Computed values

When a Co substitutional on Hf (Co(Hf)) in monoclinic HfO2 in #14 (spin state with total moment 3 μB for defect charge +2 and 2 μB for defect charge +1, metastable form of the defect at charge +2) is calculated with HISS (remark: the same atoms are lower as another defect; the spin is unsure; the host itself traps this carrier about as well; this method missed its lab check), the transition level above valence band (+2/+1) is 0.66 eV and the transition level below conduction band (+2/+1) is 5.91 eV.
When In on Sn's site in free-standing monolayer SnS (puckered) is calculated with rev-vdW-DF2 (remark: such values missed their lab check), the transition level above valence band (+1/-1) is 0.58 eV, the transition level below conduction band (+1/-1) is 0.93 eV and the transition level relative to the vacuum level (+1/-1) is -4.21 eV.
We ran dielectric-dependent range-separated hybrid r2SCAN on Te on S's site in free-standing monolayer 1T-PtS2 (remark: such values missed their lab check) and found that its transition level above valence band (+1/0) is 0.16 eV, its transition level below conduction band (+1/0) is 3.00 eV and its transition level relative to the vacuum level (+1/0) is -7.10 eV.
We ran r2SCAN with HSE06 band edges on a Sn substitutional on Zr (Sn(Zr)) in monoclinic ZrO2 in #14 (remark: the host's gap may be too narrow; the carriers probably lie mostly on the host's atoms) and found that its transition level above valence band (0/-2) is 4.39 eV and its transition level below conduction band (0/-2) is 0.81 eV.
We ran r2SCAN+rVV10 on B-site O substitutional in a freestanding hexagonal BN sheet (remark: the same atoms are lower as another defect; such values missed their lab check) and found that its transition level above valence band (+1/0) is -0.24 eV, its transition level relative to the vacuum level (+1/0) is -6.28 eV, its transition level above valence band (0/-1) is 3.06 eV and its transition level relative to the vacuum level (0/-1) is -2.98 eV.
We ran HSE on interstitial Ru in In3AlAs4 in P-43m (an ordered alloy) (remark: a lower state may be missing; spin-orbit coupling matters here, and is left out; less sure for a partly filled d or f shell; a charge may not be stable; this method missed its lab check) and found that its transition level above valence band (+2/+1) is 0.30 eV and its transition level below conduction band (+2/+1) is 0.74 eV.
We ran r²SCAN on a Re substitutional on Ga (Re(Ga)) in monoclinic indium gallium zinc oxide InGaZnO4 in #10 (ordered-cation model, N↑ − N↓ equivalent to 2 μB at q = +2 and 3 μB at q = +1) (remark: one charge would lose its carrier to a band; this method missed its lab check) and found that its transition level above valence band (+2/+1) is 1.95 eV and its transition level below conduction band (+2/+1) is -0.16 eV.
We ran HSE on O at an interstitial site in amorphous In-Ga-Zn oxide (In:Ga:Zn = 1:4:1 at. ratio) (at a site where it rests at charge 0 as a peroxide ion, with O bonded to Ga at 2.06 Å, In at 2.26 Å, Zn at 2.29 Å, and O bonded to Ga at 1.97 Å, In at 2.17 Å) (remark: a learned potential made the glass; not checked against measurements, and a related check on crystals missed; one site in one model) and found that its transition level above valence band (0/-2) is 2.07 eV.
When a Sb substitutional on Zr (Sb(Zr)) in zircon (ZrSiO4) is calculated with G0W0@r2SCAN + r2SCAN relaxation energies (remark: the host's gap may be too narrow; not converged with the cell's size; not checked against measurements), the transition level above valence band (+1/-1) is 3.36 eV.
When Se adsorbed on free-standing monolayer 1T-PtSe2 is calculated with dielectric-dependent range-separated hybrid r2SCAN (remark: depends on the cell's size; such values missed their lab check), the transition level above valence band (+1/0) is 0.13 eV, the transition level below conduction band (+1/0) is 2.34 eV and the transition level relative to the vacuum level (+1/0) is -6.31 eV.
We ran HSE on an interstitial As atom (As(i)) in FeSi-type RuSi in #198 (remark: an unsure finite-size correction; not converged with the cell's size; a lower state may be missing; spin-orbit coupling matters here, and is left out; a less sure level; the guest may have taken a host atom's site; this method missed its lab check) and found that its transition level above valence band (+1/0) is 0.44 eV and its transition level below conduction band (+1/0) is 0.31 eV.
When a C substitutional on Al (C(Al)) in α-Al2O3 in #167 is calculated with G0W0@r2SCAN + r2SCAN relaxation energies (remark: the host's gap may be too narrow; not converged with the cell's size; not checked against measurements), the transition level above valence band (+1/0) is 5.41 eV, the transition level above valence band (0/-1) is 6.08 eV and the transition level above valence band (-1/-2) is 6.55 eV.
We ran HSE on a Fe substitutional on Mg (Fe(Mg)) in periclase (MgO) (ground-state structure at each charge state q) (remark: not checked against measurements) and found that its transition level above valence band (0/-1) is 6.00 eV, its pressure coefficient of the transition level's height above the valence band (0/-1) is 19 meV/GPa and its pressure coefficient of the transition level's depth below the conduction band (0/-1) is 45 meV/GPa.
When an interstitial Mo atom (Mo(i)) in bixbyite Y2O3 is calculated with r2SCAN with HSE06 band edges (remark: a lower state may be missing; less sure for a partly filled d or f shell; the host's gap may be too narrow), the transition level above valence band (+1/0) is 4.17 eV and the transition level below conduction band (+1/0) is 1.49 eV.
When a Ga–vacancy defect pair (Ga(Si)–V(C)) in 4H-SiC (at the h site of Si and the k site of C, spin moment 0 μB in charge state +1 and 1 μB in charge state 0) is calculated with HISS (remark: this method missed its lab check), the transition level above valence band (+1/0) is 2.43 eV and the transition level below conduction band (+1/0) is 1.25 eV.
When Cl on Se's site in free-standing monolayer WSe2 (2H) under 2% biaxial tension is calculated with dielectric-dependent range-separated hybrid r2SCAN (remark: depends on the cell's size; such values missed their lab check), the transition level above valence band (+1/0) is 1.52 eV, the transition level below conduction band (+1/0) is 0.76 eV and the transition level relative to the vacuum level (+1/0) is -4.32 eV.
We ran r2SCAN with HSE06 band edges on an interstitial Ta atom (Ta(i)) in monoclinic Ga2O3 (remark: a lower state may be missing; spin-orbit coupling matters here, and is left out; less sure for a partly filled d or f shell; an unsure finite-size correction; the host's gap may be too narrow) and found that its transition level above valence band (+5/+3) is 2.78 eV and its transition level below conduction band (+5/+3) is 1.41 eV.
We ran HSE on an interstitial Ta atom (Ta(i)) in cubic aluminum antimonide AlSb in #216 (remark: a lower state may be missing; spin-orbit coupling matters here, and is left out; less sure for a partly filled d or f shell; this method missed its lab check) and found that its transition level above valence band (+2/+1) is 0.64 eV, its transition level below conduction band (+2/+1) is 1.12 eV, its transition level above valence band (+1/0) is 1.04 eV, its transition level below conduction band (+1/0) is 0.71 eV, its transition level above valence band (0/-1) is 1.41 eV and its transition level below conduction band (0/-1) is 0.34 eV.
When an extra Rh atom in fluorosilicate glass (SiOF) with 7% F (most stable site in each amorphous cell, cell-averaged) is calculated with DD-PBE0 on r2SCAN geometries (remark: not checked against measurements; the glass is a bond-switching model), the transition level above valence band (+3/+2) is 0.20 eV, the transition level above valence band (+2/+1) is 3.03 eV, the transition level above valence band (+1/0) is 7.41 eV and the transition level above valence band (0/-1) is 8.06 eV.
We ran dielectric-dependent range-separated hybrid r2SCAN on Sn-for-Ge substitution in suspended single-layer GeS with puckered (phosphorene-like) structure (remark: the defect holds the carrier little better than the perfect sheet does; such values missed their lab check) and found that its transition level above valence band (0/-1) is 3.28 eV, its transition level below conduction band (0/-1) is 0.18 eV, its transition level relative to the vacuum level (0/-1) is -2.87 eV, its transition level above valence band (-1/-2) is 3.45 eV, its transition level below conduction band (-1/-2) is 0.01 eV and its transition level relative to the vacuum level (-1/-2) is -2.69 eV.
When an interstitial Co atom (Co(i)) in zinc-blende AlP in #216 is calculated with r2SCAN with HSE06 band edges (remark: a lower state may be missing; less sure for a partly filled d or f shell; a charge may not be stable), the transition level above valence band (+2/+1) is 0.09 eV and the transition level below conduction band (+2/+1) is 2.19 eV.
When vanadium (V, which isn't a vacancy) on La's site in hexagonal La2O3 in P-3m1 is calculated with r2SCAN with HSE06 band edges (remark: less sure for a partly filled d or f shell; r2SCAN misplaces the host's 4f levels; the host's gap may be too narrow; this method missed its lab check), the transition level above valence band (+2/+1) is 2.74 eV, the transition level below conduction band (+2/+1) is 2.54 eV, the transition level above valence band (+1/0) is 3.17 eV, the transition level below conduction band (+1/0) is 2.12 eV, the transition level above valence band (0/-1) is 4.30 eV and the transition level below conduction band (0/-1) is 0.99 eV.
When Ti_Mo–V_Se complex in free-standing monolayer 2H-MoSe2 is calculated with HSE (remark: such values missed their lab check), the transition level above valence band (+1/0) is -0.01 eV, the transition level below conduction band (+1/0) is 1.99 eV, the transition level relative to the vacuum level (+1/0) is -5.73 eV, the transition level above valence band (0/-1) is 0.80 eV, the transition level below conduction band (0/-1) is 1.17 eV and the transition level relative to the vacuum level (0/-1) is -4.92 eV.
When a W substitutional on Zr (W(Zr)) in monoclinic hafnium zirconium oxide HfZrO4 in #4 (alloy with ordered site occupancies) is calculated with r2SCAN with HSE06 band edges (remark: spin-orbit coupling matters here, and is left out; less sure for a partly filled d or f shell; the carriers may be the host's own; a charge may not be stable; the host's gap may be too narrow), the transition level above valence band (-3/-4) is 5.35 eV and the transition level below conduction band (-3/-4) is 0.36 eV.